Within r²SCAN, IrPtP$_{4}$ [Pbca] is found to have a formation energy of -0.80 eV per atom.